{"formula": "monoclinic MoW2S4Te2", "sg": "Cm", "case": "isolated sheet, 1 monolayer", "xc": "SG4", "remark": "doubtful", "ionization energy [eV]": 4.66}
{"formula": "monoclinic In3YLa2Te6", "sg": "C2/m", "case": "(0 1 0) surface, 13.3 Å thick film", "xc": "DFT (LDA)", "ionization energy [eV]": 3.99}
{"formula": "orthorhombic GaInS2Se", "sg": "Cmc21", "case": "isolated sheet, 3L", "xc": "r2SCAN+D3(BJ)", "ionization energy [eV]": 6.67}
{"formula": "α-dirubidium telluride", "case": "(0 1 0) surface, 11.0 Å thick film", "xc": "DFT (r2SCAN)", "ionization energy [eV]": 3.32, "measured": "Rb2Te (phase not stated): ionisation energy 3.7 eV (photoemission threshold)"}